| crystal | symmetry | case | method | remark | hole effective mass mh* harmonically averaged over directions [m₀] |
|---|---|---|---|---|---|
| Cs₂Sb₂TeSe₃ | P1 | - | HLE17 | doubtful | 3.645 |
| Mg₄KPAs₂ | P4/mmm | pressure: 4 GPa | TASK | doubtful | 0.612 |
| chloroform (CHCl₃) | P6₃ | pressure: 3 GPa | LDA | doubtful | 2.543 |
| MgPbS₂ | P3m1 | - | r²SCAN | - | 0.661 |